Calculated properties

Calculations on Lu2BiAsO8 (space group C2) (on the lattice of Lu2BiSbO8) with PBEsol (remark: doubtful) yield a static dielectric constant κ of 18.
With r2SCAN, we obtain for tin carbide (space group No. 136) (-0.5% axial strain in the [001] direction) (remark: doubtful) a static dielectric constant κ of 12.
When unstrained MgO (phase not stated) is measured, the static permittivity is 10 (single crystal, 77 K). With PBEsol, we obtain for MgO (space group P3m1) (+3.6% shear strain between [1-100] and [11-20]) a static dielectric constant κ of 6.
Calculations on GaFrO₂ (space group No. 122) ((001) biaxial strain, ε∥ = -3.6%, ε⊥ = 0) with PBEsol yield a static dielectric constant κ of 13.
With PBEsol, we obtain for InSbO3 (space group Pna21) a static dielectric constant κ of 11.
Calculations on Zn₅MgS₃Se₃ (space group No. 156) ((0001) biaxial strain, ε∥ = +2.4%, ε⊥ = 0) with r2SCAN yield a static dielectric constant κ of 9.
Calculations on MgCs₂H₄ (space group No. 139) (biaxial ε∥ = +2.4%, (100) plane) with PBEsol yield a static dielectric constant κ of 9.
With r2SCAN, we obtain for Y2LuAlO6 (space group R-3) a static dielectric constant κ of 18.